Computed values

When the oxygen–chromium neutral-atom pair in isolation (state: lowest found, energy reference: free atoms) is calculated with scalar-relativistic Hartree-Fock (remark: not checked against measurements), the potential energy of interaction with the atoms 0.9 Å apart is 39.37 eV, the potential energy of interaction with the atoms 1 Å apart is 23.38 eV, the potential energy of interaction with the atoms 1.1 Å apart is 13.71 eV, the potential energy of interaction with the atoms 1.2 Å apart is 7.544 eV, the potential energy of interaction with the atoms 1.3 Å apart is 3.643 eV and the potential energy of interaction with the atoms 1.4 Å apart is 1.406 eV.
When the reaction [C2H3O2]* + Hf(MeCp)2Me(OMe) → Me* + [C2H3O2]Hf(MeCp)2(OMe) (Hf(MeCp)2Me(OMe) = methoxo(methyl)bis(methylcyclopentadienyl)hafnium) at a full inhibitor layer of acetic acid (bound by AcOH + OH* → C2H3O2* + H2O; 3.4 per nm²), less one molecule per cell, on a-SiO$_2$ (4.1 OH/nm²) (lateral cell area: 1.45 nm²) is calculated with rev-vdW-DF2//r2SCAN+rVV10 (remark: not checked against measurements; one patch of a glass that a learned potential made; the slab has a lower form), the adsorbed-product state energy with respect to the isolated reactants is -1.41 eV.
When the gas-phase ion-pair formation e⁻ + WO(OMe)2 → W(OMe)2⁺ + O⁻ + e⁻ is calculated with r2SCAN-D4//ωB97X-D3(BJ) (remark: not checked against measurements), the thermochemical reaction threshold ΔE(0 K) is 12.44 eV.
We ran transition-state theory on r2SCAN+rVV10 on the reaction NH2* + BuSH → SBu* + NH3 (BuSH = butanethiol) on amino-functionalized HfO$_2$(001) (monoclinic phase, μ-NH$_2$ coverage 3.8/nm², μ-OH coverage 3.8/nm²) (1.06 nm² slab cell, gas phase at 10 Pa) (remark: this method missed its lab check on sticking probabilities; the slab has a lower form) and found that its log10 of the net rate per site in s⁻¹ at 150 °C, ignoring competing reactions is 2.9, its log10 of the net rate per site in s⁻¹ at 250 °C, ignoring competing reactions is 2.3, its log10 of the net rate per site in s⁻¹ at 350 °C, ignoring competing reactions is 1.8 and its log10 of the net rate per site in s⁻¹ at 450 °C, ignoring competing reactions is 1.5.